Calculated properties

MgScNO (space group Pbcm, #57), under 1.5 GPa pressure / TASK / me* 0.69 m0
C10H24P2O4 (space group C2/m, #12) / HSE06+D3(BJ) / me* 1.86 m0